## PtNi3 (space group C2/m), -1% uniaxial strain along [010]
GGA-PBE results
magnetization M: 0.55 Bohr magnetons per atom
experiment: unstrained Ni0.75Pt0.25 (alloy): saturation moment per atom = 0.44 μB

## ScGa3O6 (space group Cm)
GGA-PBEsol results
volume per atom: 10.6 Å³ per atom